First-principles data

Calculations on the gas-phase reaction Pt(MeCp)Me3 + NH3 → PtMe3(NH2) + MeCpH with PBE0-D3(BJ) (remark: not checked against measurements) yield a ΔS of reaction at T = 298 K and p = 1 bar of 38 J/(mol K). Calculations on an O atom (bonded to 2 In and 1 Ga at 1.83 to 2.19 Å) in amorphous indium gallium oxide with an atomic In:Ga ratio of 2:1 (defect-free quenched configuration #3) with r2SCAN with semicore states (remark: such values missed their lab check; a learned potential made the glass) yield a C_Q(¹⁷O) of 5.33 MHz.